Calculated properties

MgNiO3(001) (Pnma), 9.7 Å thin film by LDA => electron work function 6.3 eV